Simulation summary

| formula | symmetry | method | calculated band gap [eV] |
|---|---|---|---|
| Ba<sub>2</sub>NH (barium hydride nitride) | R-3m | G0W0 with spin-orbit coupling | 2.04 |
| Ac<sub>2</sub>O<sub>2</sub>Te | Amm2 | r2SCAN+rVV10 | 2.52 |
| BaAuGaH<sub>4</sub> | P6<sub>3</sub>mc | HSE06 | 2.38 |
| Ca(N<sub>3</sub>)<sub>2</sub> (calcium diazide) | C2/m | r2SCAN | 2.93 |